Computed values

Crystal  Method  Remark  d(Mo_ads–N_surf), shortest [Å]  Shortest Mo(adsorbate)–Mo(surface) bond length [Å]  d(I_ads–Mo_surf), shortest [Å]  d(N_ads–Mo_surf), shortest [Å]  Longest Mo-I bond length in the adsorbate [Å]  Length of the Mo–N bond in the adsorbed state [Å]
adsorbed Mo(NH2)I4 on β-phase Mo2N(001) with a mixed Mo–N termination  rev-vdW-DF2  some starts fell apart, so it may be short-lived  2.15  2.48  2.82  2.15  3.07  2.12